Computed values

Task: estimate the B3LYP-D4/C-PCM with 12 explicit outer waters result for CoCl(OH)(H₂O)₄⁺ (aq) (octahedral, singlet) (remark: a species may have a lower form).
Answer: ⟨d(Co–Cl)⟩ 2.254 Å, average Co–OH bond length 1.883 Å, average Co–OH₂ bond length 1.950 Å, number of hydrogen bonds donated to outer-sphere water molecules 8 and number of hydrogen bonds donated to the solute by outer-shell water molecules 4